{"compound": "Na3Au2Sn (131)", "space_group": "Fmm2, No. 42", "method": "r²SCAN", "E_surf [J m⁻²]": 0.37}
{"compound": "Mg16Cd7SnTe8Se16 (010)", "space_group": "Pm, No. 6", "method": "r²SCAN", "E_surf [J m⁻²]": 0.28}
{"compound": "Ga2AlAsTe3", "space_group": "Cm", "system": "(20-1) surface", "method": "r²SCAN", "remark": "may be polar", "E_surf [J m⁻²]": 0.47}
{"compound": "LiCa7V8O16 (010)", "space_group": "C2/m, No. 12", "method": "r²SCAN", "E_surf [J m⁻²]": 1.48}
{"compound": "LiNbO3-type ZnSnO3 (10-14)", "space_group": "R3c, No. 161", "method": "GGA-PBEsol", "remark": "may be polar", "E_surf [J m⁻²]": 1.44}
{"compound": "BaNb3O7N", "space_group": "Cm", "system": "(100) surface", "method": "r²SCAN", "E_surf [J m⁻²]": 0.45}
{"compound": "BaSr2V2O8 (0001)", "space_group": "R-3m, No. 166", "method": "r2SCAN+U", "E_surf [J m⁻²]": 0.76}
{"compound": "BaSrLaBiO6 (11-2)", "space_group": "P-1, No. 2", "method": "r²SCAN", "E_surf [J m⁻²]": 0.98}
{"compound": "cubic BAs (211)", "method": "r2SCAN+rVV10", "remark": "may be polar", "E_surf [J m⁻²]": 2.12}
{"compound": "Rb3Mg2Br7 (001)", "space_group": "I4/mmm, No. 139", "method": "r2SCAN+rVV10", "E_surf [J m⁻²]": 0.15}
{"compound": "Ca2Rh4PtB4", "space_group": "Fmmm", "system": "(133) surface", "method": "r²SCAN", "E_surf [J m⁻²]": 1.85}
{"compound": "Pd15InBi4 (112)", "space_group": "P4/mmm, No. 123", "method": "r²SCAN", "E_surf [J m⁻²]": 1.13}